First-principles data

crystal  space group  theory  GH [GPa]  Young's modulus (Voigt–Reuss–Hill average) [GPa]  Poisson's ratio (Voigt–Reuss–Hill average)  polycrystalline P-wave velocity [km/s]  polycrystalline transverse sound velocity [km/s]  θD from elastic constants [K]
YAsS  Pnma  r²SCAN  59.79  146.2  0.223  5.681  3.394  406.0